alpha-ZrNBr
functional: PBE+D3(BJ)
lowest zone-center optical phonon frequency (negative if imaginary): 53.91 1/cm
one-third of the trace of the high-frequency dielectric tensor: 5.793
long-wavelength index of refraction (isotropic average): 2.407

hexagonal LiMnNBr (space group P-6m2), at 4 GPa
functional: PBE+D3(BJ)
density of states N(E) averaged over approximately E<sub>F</sub> ± 0.2 eV: 0.473 states/eV per atom
electron spin polarization in an energy window around E<sub>F</sub>: 11.17 %
largest on-site spin moment: 3.693 Bohr magnetons

orthorhombic LiIrAu (space group Imma)
functional: PET-OMat-S (machine-learned potential)
remark: without LO-TO splitting
highest optical phonon frequency at Γ: 269 1/cm

hexagonal WP (space group P6<sub>3</sub>/mmc), at 10 GPa
functional: PET-OMat-S (machine-learned potential)
enthalpy relative to the WC-type phase: 98.69 meV per atom

orthorhombic Ti<sub>6</sub>AlInC<sub>2</sub> (space group Pmma), +3% biaxial strain in the (100) plane, other dimensions held
functional: PBEsol
density of states N(E) averaged over approximately E<sub>F</sub> ± 0.4 eV: 0.742 states/eV per atom
strain energy per atom: 26.64 meV per atom
mean in-plane stress σ<sub>∥</sub> (positive = tensile): 10.25 GPa

Be2Zn3S4Se (space group R3m), +0.8% uniaxial strain along [11-20]
functional: r2SCAN
computed E<sub>g</sub> (direct): 3.408 eV

monoclinic CaMn<sub>3</sub>Al<sub>9</sub> (space group C2/m)
functional: PBE
largest on-site spin moment: 1.680 Bohr magnetons

cubic CuAl (space group Pm-3m)
functional: AM05
density of states N(E) averaged over approximately E<sub>F</sub> ± 0.2 eV: 0.342 states/eV per atom